Calculated properties

Task: estimate the r²SCAN result for a dilute Cu dopant in Nb₃Ga₂ (space group P4/mbm, no. 127).
Answer: heat of solution of Cu on Nb's site 1.11 eV, heat of solution of Cu on Nb's site at saturation 1.30 eV, change of volume by one atom of Cu on Nb's site -3.5 Å³ and binding energy of Cu on Nb's site with a vacancy 0.65 eV